First-principles data

[GGA-PBE] WSSe (space group P3m1, no. 156), two-dimensional (2D) nanosheet, 1 monolayer: direction-averaged hole mass mh (harmonic mean) = 0.443 m0
[HSE06@PBE] ordered SnS0.5Se0.5 (space group P21/m, no. 11), two-dimensional (2D) nanosheet, 2 ML: calculated minimum direct band gap = 1.403 eV